With a mean-field microkinetic model on optB88-vdW//rev-vdW-DF2 (worse than guessing on published processes), we obtain for thermal (non-plasma) ALD of MoSi₂ on Si-terminated h-MoSi₂(10-11) using Mo(C₆H₆)₂, SiHCl₃ and H₂ in sequence (doses: 10 Pa for 2 s then 100 Pa for 10 s then 100 Pa for 10 s, with 5 s purges) (remark: this model missed its lab check; the model has no sink for the precursor's carbon, so any that stays limits growth; some by-products' volatility is assumed; no growth of MoSi2, with solid C favoured; that may be false, as this functional puts deposition too far uphill; not yet steady) a net Mo deposition per ALD cycle at 300 °C of 0.012 atoms/nm² and a net Si deposition per ALD cycle at 300 °C of 0.0076 atoms/nm².